[rev-vdW-DF2] Co(CH3N(CH3)CH2CHN(CH3)CH3)Cl2(ads) on CoAl(110) (Al/Co termination) (remark: some starts fell apart, so it may be short-lived): shortest bond from adsorbate Co to surface Al = 2.40 Å, shortest bond from adsorbate Co to surface Co = 2.43 Å, shortest bond from adsorbate N to surface Al = 2.45 Å, shortest bond from adsorbate Cl to surface Co = 2.29 Å, shortest bond from adsorbate Cl to surface Al = 2.46 Å, Co-N bond length within the adsorbate = 1.96 Å